Simulation summary

crystal; space group; system; theory; result
Ca3 Mn2 O7; Cmcm, no. 63; uniaxial ε_[001] = -3.6%, ε⊥ = 0; MACE-MPA-0+D3(BJ) (machine-learned potential); "strain energy per atom 11.81 meV atom⁻¹; uniaxial stress (tension positive) -9.767 GPa"
Hf3 O8 Zr1; P-42m, no. 111; under uniaxial strain of +2% in the [001] direction; DFT-LDA; "strain energy per atom 4.126 meV atom⁻¹; uniaxial stress (tension positive) 6.431 GPa"
Co1 Ni3 Si8; Pm-3m, no. 221; -1.5% biaxial (111) strain at constant perpendicular cell length; PET-OMat-S (machine-learned potential); "strain energy per atom 6.128 meV atom⁻¹; mean in-plane stress (negative in compression) -5.226 GPa"
SnGeSi6; Cm; +0.8% biaxial strain in the (010) plane; DFT (PBE); "strain energy per atom 1.479 meV atom⁻¹; mean in-plane stress (negative in compression) 1.347 GPa"